When orthorhombic AgCNS (+3% (001) biaxial strain, out-of-plane dimension fixed) is calculated with DFT (r2SCAN), the mean distance to the nearest neighbour is 1.545 Å, the shortest distance from S to its first shell of neighbours is 1.650 Å and the longest distance from S to its first shell of neighbours is 1.650 Å.